Computed values

compound & symmetry & method & result \\
\hline
orthorhombic Cs$_3$S$_4$U & Cmmm & r2SCAN+rVV10 & cesium 5p occupation number per atom 6.0; DOS-weighted average of E − E$_{VBM}$ over occupied Cs 5p states -8.24 eV; uranium 6d occupation number per atom 2.6; uranium 5f occupation number per atom 2.8; DOS-weighted average of E − E$_{VBM}$ over occupied U 5f states -0.73 eV; sulfur 3p occupation number per atom 4.8 \\
monoclinic AsLa$_6$Se$_5$ & C2/m & r2SCAN+rVV10 & lanthanum 5d occupation number per atom 2.1; lanthanum 4f occupation number per atom 0.2; normalized first moment of the occupied La 4f projected density of states about E$_F$ -2.32 eV; arsenic 4s occupation number per atom 1.4; normalized first moment of the occupied As 4s projected density of states about E$_F$ -10.76 eV; arsenic 4p occupation number per atom 3.7 \\
cubic F$_6$InNb & Fm$\bar{3}$m & r²SCAN & indium 5s occupation number per atom 1.9; DOS-weighted average of E − E$_{VBM}$ over occupied In 5s states -0.50 eV; indium 5p occupation number per atom 0.3; DOS-weighted average of E − E$_{VBM}$ over occupied In 5p states -4.78 eV; niobium 4d occupation number per atom 2.2; DOS-weighted average of E − E$_{VBM}$ over occupied Nb 4d states -5.62 eV \\
hexagonal BBiTi$_3$ & P6$_3$/mmc & r²SCAN & titanium 3d occupation number per atom 3.0; normalized first moment of the occupied Ti 3d projected density of states about E$_F$ -1.97 eV; boron 2p occupation number per atom 2.5; normalized first moment of the occupied B 2p projected density of states about E$_F$ -3.11 eV; bismuth 6s occupation number per atom 1.6; normalized first moment of the occupied Bi 6s projected density of states about E$_F$ -12.21 eV \\
rhombohedral AuBa$_6$In & R$\bar{3}$ & r²SCAN & indium 5p occupation number per atom 3.3; DOS-weighted average of E − E$_{VBM}$ over occupied In 5p states -0.93 eV \\
tetragonal B$_2$MnMo$_2$ & P4/mbm & r²SCAN & molybdenum 4d occupation number per atom 5.2; normalized first moment of the occupied Mo 4d projected density of states about E$_F$ -3.46 eV; manganese 3d occupation number per atom 5.6; normalized first moment of the occupied Mn 3d projected density of states about E$_F$ -2.72 eV; boron 2p occupation number per atom 2.5; normalized first moment of the occupied B 2p projected density of states about E$_F$ -4.62 eV \\
monoclinic C$_2$H$_5$K$_2$NO$_5$S$_2$ & P2$_1$/c & r2SCAN+rVV10 & potassium 3p occupation number per atom 6.0; DOS-weighted average of E − E$_{VBM}$ over occupied K 3p states -11.95 eV; carbon 2p occupation number per atom 2.3; DOS-weighted average of E − E$_{VBM}$ over occupied C 2p states -6.12 eV; oxygen 2p occupation number per atom 4.8; DOS-weighted average of E − E$_{VBM}$ over occupied O 2p states -3.34 eV \\
Mg5Pd2Sn2 & Cmce & r²SCAN & palladium 4d occupation number per atom 9.7; normalized first moment of the occupied Pd 4d projected density of states about E$_F$ -3.56 eV; tin 5s occupation number per atom 1.7; normalized first moment of the occupied Sn 5s projected density of states about E$_F$ -7.00 eV; tin 5p occupation number per atom 3.3; normalized first moment of the occupied Sn 5p projected density of states about E$_F$ -2.57 eV \\